1. the aqueous conversion of [Mo(HPO4)(H2O)5]⁺ (octahedral, quartet, ligand bound by 1 phosphoryl O, protonated at phosphoryl O) to [Mo(HPO4)(H2O)4]⁺ (octahedral, quartet, ligand bound by 2 phosphoryl O, protonated at phosphoryl O), balanced by liquid water; ligand, in any protonation state: phosphate: r2SCAN-D4/SMD//B3LYP-D4 with no outer waters (remark: not checked against measurements) standard-state Gibbs free energy change (25 °C) 16.1 kJ mol⁻¹
2. Ni2Al3 [P-3m1], C at a vacancy of Ni near Ni on Al's site, replacing one 2d Al atom: PBEsol (remark: not checked against measurements) formation energy relative to that of off-center C on Al's site, at the 2d Al site -0.18 eV
3. amorphous indium-gallium oxide (3:1 In:Ga), In atom (bonded to 6 O at 2.10 to 2.46 Å), undefected host, quenched structure no. 5: LAK on r2SCAN geometries (remark: such values missed their lab check, which had only other elements; a learned potential made the glass; the sign means little, as η is near 1) C_Q (e²qQ/h) of ¹¹⁵In 197 MHz
4. a 5-atom Fe cluster on bare Si(100), with buckled dimers (p(2×2)), unreacted with the surface: r2SCAN+rVV10 (remark: this method missed its lab check; an atom lies within the surface; rests on an intact structure that is metastable against reacting with the surface; the flat form isn't level) ΔE(upright or heaped − flat-lying) 0.51 eV
5. amorphous In-Ga-Zn oxide (In:Ga:Zn = 1:4:1), H atom (of a hydroxyl; nearest O at 0.984 and 1.55 Å; its O has Ga at 1.92 Å (which has 5 O), Zn at 2.17 Å (5 O), Zn at 2.31 Å (5 O)) at interstitial H (charge -1; as a hydroxyl; nearest metals Ga at 2.5 Å, Zn at 2.5 Å, Ga at 2.5 Å, Ga at 2.5 Å and Ga at 2.7 Å): LAK on r2SCAN geometries (remark: such values missed their lab check, which had only other elements; a learned potential made the glass; metals trap two of the electrons, and in HSE06 such forms are almost never as stable as charge +1; includes a lasting rearrangement of the glass) C_Q (e²qQ/h) of ²H 0.214 MHz, η (EFG) 0.04
6. alpha-cristobalite SiO<sub>2</sub> (101) surface carrying 4.9 × 10¹⁴ single silanols/cm², band of the O-H stretch of weakly hydrogen-bonded OH bonded to Si and Zn (one mode per cell) at the reacting site after the step Zn-O-H* + Hf(NMe2)4 → Zn-O-Hf(NMe2)3* + HNMe2 (earlier: ZnMe2 binds at O-H and loses Me as CH4, then H2O replaces the grafted group's Me with OH, releasing CH4), cell area 1.6 nm²: PBEsol (remark: not checked against measurements; the product may have lower forms; rough, from few k-points) I<sub>IR</sub> per cell (in-plane, x + y) 640 km/mol
7. SiHCl3 adsorbed on Si-terminated MnP-type RhSi(011) (axes b < a < c) precovered with 3.8 PF3 per nm², surface cell area 1.58 nm²: RPBE//rev-vdW-DF2 (remark: the same calculation in rev-vdW-DF2 missed its lab check on clean surfaces) adsorbate binding energy (negative = attractive) 0.30 eV
8. loss of SiH<sub>3</sub> from adsorbed Si<sub>3</sub>H<sub>8</sub>, giving SiH<sub>3</sub>SiH<sub>2</sub>* and SiH<sub>3</sub>*, on Si-terminated Mo<sub>3</sub>Si(110) already carrying 3.7 PF<sub>3</sub> per nm², surface cell area 1.35 nm²: harmonic transition-state theory on RPBE//rev-vdW-DF2 (remark: the layer rearranges into a higher form than its reference, and a lower one may exist; the reactant is unbound in this method, so this means little) base-10 logarithm of the forward reaction rate constant in s⁻¹ at 200 °C 0.3, base-10 logarithm of the forward reaction rate constant in s⁻¹ at 300 °C 2.5, base-10 logarithm of the forward reaction rate constant in s⁻¹ at 400 °C 4.0
9. V_O with NH added near the interface between amorphous Al<sub>2</sub>O<sub>3</sub> and β-Ga<sub>2</sub>O<sub>3</sub>(-201), 1.1 Å into the a-Al<sub>2</sub>O<sub>3</sub> from interface 1: HSE06 (remark: one site in one model; the passivant doesn't stay bonded at the defect; its depth differs with its charge) M<sub>tot</sub> (spin) for charge state +2 0.00 Bohr magnetons
10. originally adsorbate-free β-Si<sub>3</sub>N<sub>4</sub>(10-10) with 2.3 × 10¹⁴ N atoms/cm² each replaced by 3 Br, 1.32 nm² surface cell: RPBE//r2SCAN+rVV10 (remark: a rebuilt layer, which a real surface needn't reach) shift of the vacuum level from the unmodified surface, relative to the potential deep in the slab -0.01 eV
11. Si diffusion along the Σ11 (332)[1-10] symmetric tilt grain boundary in bcc Mo: PBEsol (remark: the same calculation in r2SCAN missed its lab check) segregation energy from the Mo lattice interior, most stable bulk site as reference (negative = stable segregation) -0.51 eV
12. gas-phase reaction Si(CH<sub>3</sub>)<sub>4</sub> + CH<sub>3</sub>OH → Si(CH<sub>3</sub>)<sub>3</sub>(OCH<sub>3</sub>) + CH<sub>4</sub>: transition-state theory with Eckart tunneling on ωB97M-V//ωB97X-D3(BJ) (remark: this method missed its lab check on rates) log10 of the ratio of reaction rate to collision rate at 100 °C in the high-pressure limit -30.5, log10 of the ratio of reaction rate to collision rate at 200 °C in the high-pressure limit -25.0, log10 of the ratio of reaction rate to collision rate at 300 °C in the high-pressure limit -21.5, log10 of the ratio of reaction rate to collision rate at 400 °C in the high-pressure limit -18.9